Simulation summary

BLYP gives AlF6Y (Fm-3m) (-1.5% (001) biaxial strain) a computed band gap of 7.4 eV.